Computed values

According to ωB97M-V//r²SCAN+rVV10, GeH₄ on clean β-Si₃N₄(0001) (coverage 0.67 per nm², reacted: split into GeH3 (on N and Si) and H (on Si), 1 Ge-H bond opened) (remark: not checked against measurements; the surface is metastable, as it has a lower form; other products may be lower) has a reactive adsorption energy E_ads vs. gas-phase adsorbate (more negative = stronger binding) of -3.44 eV.